Calculated properties

Formula  Case  Theory  Remark  Result
missing O atom with 2 F atoms added, near the boundary of monoclinic HfO$_2$(001) on amorphous SiO$_2$  5.9 Å inside the m-HfO$_2$ layer, measured from interface 1  HSE  one site in one model; its depth differs with its charge; this method missed its lab check  isotropic O-17 hyperfine coupling of the atom with the most spin (charge state +1) -48.8 MHz
O interstitial near the Al$_2$O$_3$/GaN(0001) interface  d = 2.9 Å into a-Al$_2$O$_3$ from interface 2 (GaN N face (000$\bar{1}$) / Al$_2$O$_3$), 2×Al + 1×O in the 0 state, 4×Al in the -2 state  HSE  one site in one model; its depth differs with its charge; this method missed its lab check  isotropic O-17 hyperfine coupling of the atom with the most spin (charge state -1) -52.5 MHz
Ga on Si's site near the interface of amorphous SiO2 on amorphous InGaZnO4 (model 2)  2.8 Å into the amorphous SiO2 from interface 1, at a site bonded to 4 O  HSE  one site in one model; this method missed its lab check  isotropic O-17 hyperfine coupling of the atom with the most spin (charge state 0) -90.0 MHz
extra O atom at an interstitial site near the amorphous Al$_2$O$_3$/amorphous InGa$_3$Zn$_2$O$_8$ interface  in a-InGa$_3$Zn$_2$O$_8$, 5.8 Å from interface 1, bonded to 1 O when q = +2 and to 1 Ga + 2 In + 1 Zn when q = -2  HSE  one site in one model; the defect moves or rebonds away from this site; its depth differs with its charge; this method missed its lab check  isotropic O-17 hyperfine coupling of the atom with the most spin (charge state -1) -51.6 MHz
an O vacancy with added 2 F near the interface of amorphous Al2O3 on amorphous SiO2  1.7 Å into the amorphous SiO2 from interface 1  HSE  one site in one model; this method missed its lab check  isotropic O-17 hyperfine coupling of the atom with the most spin (charge state +1) -51.9 MHz